Calculated properties

Within r2SCAN+rVV10, YAlC in Cmcm, No. 63 is found to have an ω$_{p}$ of 2.78 eV, an rms electron group velocity at E$_{F}$ of 6.32 ×10⁵ m/s, a λ × ρ$_{0}$ of 42.0 ×10⁻¹⁶ Ω m², a plasma frequency along the direction where it is lowest of 2.35 eV, a max. plasma freq. of 3.36 eV and a best-axis ρλ of 30.3 ×10⁻¹⁶ Ω m².

La6RuIr2Pd in R3 was studied in r2SCAN, where its ω$_{p}$ equals 2.39 eV, its rms electron group velocity at E$_{F}$ equals 3.80 ×10⁵ m/s, its λ × ρ$_{0}$ equals 34.3 ×10⁻¹⁶ Ω m², its plasma frequency along the direction where it is lowest equals 2.24 eV, its max. plasma freq. equals 2.68 eV and its best-axis ρλ equals 28.3 ×10⁻¹⁶ Ω m².

Within r2SCAN, Mg$_{6}$Sn$_{3}$Bi in Cmc2$_{1}$, No. 36 is found to have an ω$_{p}$ of 2.19 eV, an rms electron group velocity at E$_{F}$ of 3.83 ×10⁵ m/s, a λ × ρ$_{0}$ of 43.1 ×10⁻¹⁶ Ω m², a plasma frequency along the direction where it is lowest of 1.38 eV, a max. plasma freq. of 3.05 eV and a best-axis ρλ of 24.6 ×10⁻¹⁶ Ω m².

BaTi$_{12}$S$_{16}$ in Cm, No. 8 was studied in r2SCAN, where its ω$_{p}$ equals 1.96 eV, its rms electron group velocity at E$_{F}$ equals 2.43 ×10⁵ m/s, its λ × ρ$_{0}$ equals 35.7 ×10⁻¹⁶ Ω m², its plasma frequency along the direction where it is lowest equals 1.79 eV, its max. plasma freq. equals 2.21 eV and its best-axis ρλ equals 28.9 ×10⁻¹⁶ Ω m².

Within r2SCAN, Sr$_{2}$Pt$_{6}$GeAs in C2/m, No. 12 is found to have an ω$_{p}$ of 3.46 eV, an rms electron group velocity at E$_{F}$ of 5.48 ×10⁵ m/s, a λ × ρ$_{0}$ of 24.0 ×10⁻¹⁶ Ω m², a plasma frequency along the direction where it is lowest of 2.82 eV, a max. plasma freq. of 3.78 eV and a best-axis ρλ of 20.6 ×10⁻¹⁶ Ω m².

Within r2SCAN, Sr$_{4}$Pd$_{3}$P in Pmm2, No. 25 is found to have an ω$_{p}$ of 2.06 eV, an rms electron group velocity at E$_{F}$ of 3.03 ×10⁵ m/s, a λ × ρ$_{0}$ of 46.9 ×10⁻¹⁶ Ω m², a plasma frequency along the direction where it is lowest of 1.31 eV, a max. plasma freq. of 2.49 eV and a best-axis ρλ of 33.2 ×10⁻¹⁶ Ω m².

Within r2SCAN, V$_{2}$WCr in F$\bar{4}$3m, No. 216 is found to have an ω$_{p}$ of 7.11 eV, an rms electron group velocity at E$_{F}$ of 5.03 ×10⁵ m/s and a λ × ρ$_{0}$ of 5.67 ×10⁻¹⁶ Ω m².

Within r2SCAN, Fe$_{2}$NiCu in Pmmm, No. 47 is found to have an ω$_{p}$ of 6.67 eV, an rms electron group velocity at E$_{F}$ of 6.36 ×10⁵ m/s, a λ × ρ$_{0}$ of 8.46 ×10⁻¹⁶ Ω m², a plasma frequency along the direction where it is lowest of 6.31 eV, a max. plasma freq. of 6.86 eV and a best-axis ρλ of 7.15 ×10⁻¹⁶ Ω m².

Within r2SCAN, Mg$_{2}$InGa$_{6}$ in Immm, No. 71 is found to have an ω$_{p}$ of 5.58 eV, an rms electron group velocity at E$_{F}$ of 8.78 ×10⁵ m/s, a λ × ρ$_{0}$ of 14.8 ×10⁻¹⁶ Ω m², a plasma frequency along the direction where it is lowest of 4.73 eV, a max. plasma freq. of 6.77 eV and a best-axis ρλ of 10.6 ×10⁻¹⁶ Ω m².

ZrNi2Ga5 in I4/mmm was studied in r2SCAN, where its ω$_{p}$ equals 4.37 eV, its rms electron group velocity at E$_{F}$ equals 5.86 ×10⁵ m/s, its λ × ρ$_{0}$ equals 15.8 ×10⁻¹⁶ Ω m², its plasma frequency along the direction where it is lowest equals 3.38 eV, its max. plasma freq. equals 4.79 eV and its best-axis ρλ equals 13.3 ×10⁻¹⁶ Ω m².

Within r2SCAN, CoIrGe in Pnma, No. 62 is found to have an ω$_{p}$ of 3.48 eV, an rms electron group velocity at E$_{F}$ of 3.54 ×10⁵ m/s, a λ × ρ$_{0}$ of 16.5 ×10⁻¹⁶ Ω m², a plasma frequency along the direction where it is lowest of 3.00 eV, a max. plasma freq. of 3.76 eV and a best-axis ρλ of 14.4 ×10⁻¹⁶ Ω m².

TiAuGa in P6$_{3}$/mmc, No. 194 was studied in r2SCAN, where its ω$_{p}$ equals 3.00 eV, its rms electron group velocity at E$_{F}$ equals 3.21 ×10⁵ m/s, its λ × ρ$_{0}$ equals 19.6 ×10⁻¹⁶ Ω m², its plasma frequency along the direction where it is lowest equals 2.49 eV, its max. plasma freq. equals 3.82 eV and its best-axis ρλ equals 13.0 ×10⁻¹⁶ Ω m².